First-principles data

Crystal  Case  Functional  Remark  EB(Ni 2p3/2) (EF = 0, calibrated to one experimental line) [eV]
bare (010) surface of NiSi (space group Pnma, b < a and b < c)  surface Ni atom (bonded to 4 Si, and to N of the adsorbate; 0.4 Å above the adsorbate-free surface's top heavy atom) beside intact adsorbed HfCp(NMe2)3, θ = 0.44 nm⁻²  PBEsol ΔSCF on r2SCAN+rVV10 geometries  its lab check passed, but had no case like this; the thin slab distorts; the surface is metastable, as it has a lower form; its calibration, in a metal, may not carry over  853.01